Compound & Symmetry & Case & Method & Remark & Result \\
\hline
WAu5 intermetallic & P-62m, hexagonal & - & rSCAN & - & mean density of states in a window of roughly ±0.2 eV centred on EF 0.578 states/eV per atom \\
Y2Ni3InGe4 (yttrium nickel indium germanide) & P-4m2, tetragonal & - & HSE & doubtful & mean density of states in a window of roughly ±0.2 eV centred on EF 0.250 states/eV per atom \\
FeV2TeS5 & Cm, monoclinic & - & r²SCAN & - & mean density of states in a window of roughly ±0.2 eV centred on EF 0.275 states/eV per atom; maximum site-projected spin moment 2.674 Bohr magnetons \\
Pd5Ag intermetallic & C2/m, monoclinic & (001) in-plane biaxial strain of -2% & DFT-LDA & - & mean density of states in a window of roughly ±0.2 eV centred on EF 1.583 states/eV per atom; E_strained − E_unstrained 13.45 meV per atom; ⟨σ∥⟩ (tension positive) -7.899 GPa \\
TaV5Rh2 intermetallic & P-4m2, tetragonal & ε_biax = +2% in the (001) plane, all other strains zero & GGA-PBEsol & doubtful: the average over energy may be far from the value at the Fermi level itself, and can even change the other way & mean density of states in a window of roughly ±0.2 eV centred on EF 0.840 states/eV per atom \\
MoMnGe (molybdenum manganese germanide) & P-62m, hexagonal & - & GGA-PBEsol & - & mean density of states in a window of roughly ±0.2 eV centred on EF 0.682 states/eV per atom; DOS spin polarization near EF 14.06 %; maximum site-projected spin moment 1.531 Bohr magnetons \\
PdPt2Si4 & R-3m & - & rSCAN & - & mean density of states in a window of roughly ±0.2 eV centred on EF 0.307 states/eV per atom \\
Re2Se3Te & P3m1, trigonal & - & TPSS & - & mean density of states in a window of roughly ±0.2 eV centred on EF 1.006 states/eV per atom \\
Nb2AlC MAX phase & P63/mmc & +3.6% uniaxial strain along [11-20], other dimensions held & GGA-PBEsol & - & mean density of states in a window of roughly ±0.2 eV centred on EF 0.418 states/eV per atom; E_strained − E_unstrained 17.42 meV per atom; uniaxial stress (tension positive) 10.66 GPa \\
W2N & P42/mnm & on the lattice of Ti2N & HSE & - & mean density of states in a window of roughly ±0.2 eV centred on EF 0.379 states/eV per atom \\
IrCo3 intermetallic & Imm2, orthorhombic & (001) in-plane biaxial strain of -1.6% & HSE & doubtful: the cells may be in different spin or electronic states, so their differences needn't come from the stated change & mean density of states in a window of roughly ±0.2 eV centred on EF 0.447 states/eV per atom; DOS spin polarization near EF -34.61 %; maximum site-projected spin moment 2.087 Bohr magnetons \\
Ir3Co4Pt intermetallic & P4mm, tetragonal & - & DFT-LDA & - & mean density of states in a window of roughly ±0.2 eV centred on EF 1.310 states/eV per atom; DOS spin polarization near EF -9.72 %; maximum site-projected spin moment 1.574 Bohr magnetons \\